At the DFT-LDA level, a neutral tungsten-on-selenium antisite (site 2 of 2) in Nb1 S4 Se4 W3 (space group No. 187) (36-site supercell) shows a density of states within about 0.4 eV of the Fermi level of 0.322 states/eV per atom.

According to rMS-RPBEl, Cd substituting for Rh in Nb3Rh (space group Pm-3n) (25% Cd) has a density of states within about 0.4 eV of the Fermi level of 0.959 states/eV per atom.

At the HSE level, the neutral barium self-interstitial in Al1 B1 Ba2 Pd6 (space group No. 12) (30-site supercell) shows a density of states within about 0.4 eV of the Fermi level of 0.298 states/eV per atom.

At the GGA-PBEsol level, a gallium-on-zinc substitution (site 1 of 3) in Cu1 Hf6 Zn5 (space group No. 12) (1 of 10 replaced) shows a density of states within about 0.4 eV of the Fermi level of 0.600 states/eV per atom.

At the GGA-PBEsol level, a neutral tantalum monovacancy in Al1 Si1 Ta4 (space group No. 124) (24-site supercell) shows a density of states within about 0.4 eV of the Fermi level of 0.584 states/eV per atom.

According to SG4, a silver-on-indium substitution (11-fold site) in In3 Pd2 (space group No. 164) (1 of 27 replaced) has a density of states within about 0.4 eV of the Fermi level of 0.269 states/eV per atom.

According to GGA-PBEsol, a nickel-on-cobalt substitution in Al11 Co1 (space group No. 164) (1 of 4 replaced) has a density of states within about 0.4 eV of the Fermi level of 0.483 states/eV per atom and a spin polarisation near the Fermi level of -4.79 %.

At the HSE level, a vanadium-on-indium substitution in Ni3Sn-type Ni3In (dopant: V, 25%) (remark: doubtful: a missing or small moment may come from starting with too little spin, or none) shows a density of states within about 0.4 eV of the Fermi level of 0.400 states/eV per atom, a net spin moment of the cell of 0.000 μB and a largest spin moment on one atom of 0.000 μB.